formula & method & remark & result \\
\hline
TiAl on InAs(001) & r²SCAN with HSE06 band edges & this method failed a lab check: a barrier's change between two contacts on one III–V crystal; this method failed a lab check: a barrier's change between two nitrides or other such compounds on Si or Ge & E_c − E_F at the interface -0.520 eV; E_F − E_v at the interface 0.769 eV \\
corundum-type Mg4Nb2O9(0001) covered by hexagonal TaS2(0001) & r²SCAN+rVV10 & this method failed a lab check: work of separation & interface separation energy 0.451 J m⁻² \\
single-layer HfS2 in contact with TiN(100) & r²SCAN+rVV10 with HSE06 band edges & this method failed a lab check: a barrier's change between two contacts, against spectra & E_c − E_F at the interface 0.234 eV; E_F − E_v at the interface 1.82 eV \\
rhombohedral GeTe(11-20) covered by cubic Fe(110) & r²SCAN+rVV10 & - & smallest cross-interface atomic separation 2.35 Å; interfacial dipole 0.263 eV \\